Calculated properties

compound, system, method, remark, mean length of the S-Hf bonds to the surface [Å], mean Bader charge of a molecule's largest adsorbed fragment [e], change in the cell's dipole moment from the uninhibited surface (positive if its positive end points outward) [e Å]
a-HfO₂ with an OH site density of 6.7 sites/nm², "full inhibitor layer of diethyl sulfide (bound by Et2S → Et2S*), 1.19 nm² slab cell, inhibitor loading 2.5 molecules/nm²", r2SCAN+rVV10, one patch of a glass that a learned potential made; this layer may not form, 2.96, 0.04, 0.62